DFT results

When tetragonal Ti2SrBaO6 in No. 123 (fixed BaSrHf2O6 cell) is calculated with DFT (PBEsol), the conduction-band effective mass is 0.64 m_e.
We ran DFT (PBEsol) on rhombohedral ordered InSb0.875As0.125 in No. 146 and found that its electronic density of states near the Fermi level (within about 0.4 eV) is 0.179 states/eV per atom.
When cuprite-type Ag2O is calculated with MACE-MPA-0 (machine-learned potential), the polycrystalline shear modulus in the Voigt-Reuss-Hill approximation is 3.51 GPa, the Hill-averaged Young's modulus is 10.33 GPa, the C11 is 65.06 GPa, the C12 is 58.58 GPa, the C44 is 3.70 GPa and the Poisson's ratio (Voigt–Reuss–Hill average) is 0.472.
When KLiTa2O6 in R3 (+1% uniaxial strain along [0001]) is calculated with DFT (PBE), the conduction-band effective mass is 1.02 m_e.
When triclinic Zn2Mg2S2SeTe in No. 1 ((001) plane strained biaxially by -3%) is calculated with DFT (PBE), the calculated energy gap is 1.8 eV.
We ran hybrid DFT (HSE06) on monoclinic Cr2Ta5WN8 in No. 8 (fixed WMo5Cr2N8 cell) (remark: doubtful: the run may have ended in a false, metastable or unconverged electronic or spin state) and found that its net magnetic moment μ is 0.0 Bohr magnetons per atom.
When monoclinic ordered CoGe0.5Si0.5 in No. 4 (sheared by +1.8% between the [010] and [100] axes) is calculated with DFT (PBE), the strain energy per atom is 1.202 meV/atom and the σ_shear is 1.848 GPa.
When NbWC in P3m1 (+1% uniaxial strain along [11-20], other dimensions held) is calculated with DFT (PBE), the electronic density of states near the Fermi level (within about 0.2 eV) is 0.359 states/eV per atom and the ⟨v_F⟩ is 6.276 10⁵ m/s.
We ran DFT (PBEsol) on tetragonal AlNaTe2 in No. 140 ((001) plane strained biaxially by -0.5%) and found that its strain along the (001) plane normal is 0.145 %.
When trigonal Al3In2BN6 in No. 156 is calculated with MACE-MPA-0 (machine-learned potential), the average volume per atom is 12 Å3/atom.
When B1 VC is calculated with DFT (PBEsol), the N(E_F) is 0.527 states/eV per atom and the ⟨v_F⟩ is 4.920 10⁵ m/s.
When monoclinic ordered Ta0.6Nb0.4C in No. 12 is calculated with vdW-DF, the electronic density of states near the Fermi level (within about 0.2 eV) is 0.336 states/eV per atom.
When monoclinic MnSiCO in No. 8 ((001) plane strained biaxially by +0.75%) is calculated with revTPSS, the net magnetic moment μ is 0.0 Bohr magnetons per atom.
We ran MACE-MPA-0 (machine-learned potential) on tetragonal LiPd4PBi2 in No. 123 and found that its C11 is 65.14 GPa, its C12 is 33.83 GPa, its C13 is 20.72 GPa, its C33 is 69.38 GPa and its C44 is -7.72 GPa.
We ran WC on hexagonal NbMg14Na in No. 187 (remark: doubtful: it includes the strain energy of another functional's geometry) and found that its E_f is 0.1 eV atom⁻¹.
When cubic In5NaS8 in No. 216 is calculated with DFT (PBEsol), the average volume per atom is 23 Å3/atom.
We ran DFT (PBE) on orthorhombic Zn4MgHf in No. 51 (+1.5% biaxial strain in (001), no Poisson relaxation) and found that its average nearest-neighbor distance ⟨d_NN⟩ is 2.729 angstrom, its shortest Hf–neighbor distance in the first coordination shell is 2.953 angstrom and its maximum first-shell bond length around hafnium is 3.227 angstrom.
When trigonal Pb5C3Ge2 in No. 156 is calculated with optB86b-vdW, the electronic density of states near the Fermi level (within about 0.2 eV) is 0.211 states/eV per atom.
We ran HSE06@PBE on tetragonal CaH2GeO4 in No. 122 and found that its calculated lowest direct band-gap energy E_dir is 6.249 eV.
When orthorhombic Ga7P3Sb4 in No. 44 is calculated with PET-OMat-S (machine-learned potential), the average volume per atom is 26 Å3/atom.
We ran DFT (PBE) on cotunnite-type CaH2 (sheared by +4.5% between the [001] and [100] axes) and found that its average nearest-neighbor distance ⟨d_NN⟩ is 2.286 angstrom, its shortest Ca–neighbor distance in the first coordination shell is 2.222 angstrom and its maximum first-shell bond length around calcium is 2.667 angstrom.
When orthorhombic Nb2TaK3O9 in No. 38 (+4.5% biaxial strain in (100), no Poisson relaxation) is calculated with MACE-MPA-0 (machine-learned potential), the strain energy per atom is 25.15 meV/atom and the average in-plane stress (tensile positive) is 5.385 GPa.
We ran HSE06@PBE on a 2D form of Ge2PBr (ε = +2.4% along the shortest lattice translation, zero transverse strain) and found that its calculated lowest direct band-gap energy E_dir is 1.660 eV.
We ran DFT (PBEsol) on orthorhombic InRu6La2Si3 in No. 25 (+3% strain applied along the [001] axis) and found that its unit-cell parameter a is 3.670 angstrom, its unit-cell edge length b is 5.545 angstrom, its c lattice constant is 10.33 angstrom, its crystallographic density D_x is 8.561 g/cm³, its average nearest-neighbor distance ⟨d_NN⟩ is 2.560 angstrom and its shortest La–neighbor distance in the first coordination shell is 3.151 angstrom.